First-principles data

r2SCAN predicts that the Heusler Co2FeSi (110) surface (Co2FeSi termination above Co2FeSi) has an azimuthally averaged tensile surface stress of 3.9 N/m.
r2SCAN predicts that the (111) surface of MgAg2In [Fm-3m] (ending in half a plane of In over Ag) has an azimuthally averaged tensile surface stress of 1.3 N/m.
r2SCAN gives the hexagonal zirconium monophosphide (10-11) surface [P6_3/mmc, hexagonal] (half a layer of P termination above P and Zr) an azimuthally averaged tensile surface stress of 0.7 N/m.
r2SCAN gives the (001) surface plane of orthorhombic calcium fluoride (CaF2) [Pnma, orthorhombic] (F termination above Ca) an azimuthally averaged tensile surface stress of -0.5 N/m.
r2SCAN gives the orthorhombic La3InO6 (110) surface [Cmc2_1, orthorhombic] (O termination above La) an azimuthally averaged tensile surface stress of 0.0 N/m.
r2SCAN predicts that the tetragonal Ni4Pt (101) surface [I4/m, tetragonal] (Ni termination above Ni and Pt) has an azimuthally averaged tensile surface stress of 1.0 N/m.
r2SCAN gives the hexagonal HoIrIn (10-10) surface [P-62m, hexagonal] (Ho termination above Ir) an azimuthally averaged tensile surface stress of 0.5 N/m.
r2SCAN gives the (103) surface of YbRh2Si2 [I4/mmm] (ending in Rh over Si) an azimuthally averaged tensile surface stress of -0.2 N/m.
r²SCAN+rVV10 gives the rhombohedral Cs3Y2Br9 (10-11) surface [R-3c, rhombohedral] (Br (out of CsBr2) termination above Br, CsBr (out of CsBr2) and Y) an azimuthally averaged tensile surface stress of 0.1 N/m.
r2SCAN predicts that the (110) surface of Zr4NbC4 [I4/m] (ending in half a plane of Nb over ZrC) has an azimuthally averaged tensile surface stress of 0.6 N/m.
r2SCAN predicts that the (100) surface plane of orthorhombic trinickel boride (Ni3B) [Pnma, orthorhombic] (Ni termination above B) has an azimuthally averaged tensile surface stress of 3.6 N/m.
r²SCAN+U predicts that the (01-12) surface plane of rhombohedral nickel trifluoride (NiF3) [R-3, rhombohedral] (F termination above 2 F) has an azimuthally averaged tensile surface stress of 0.7 N/m.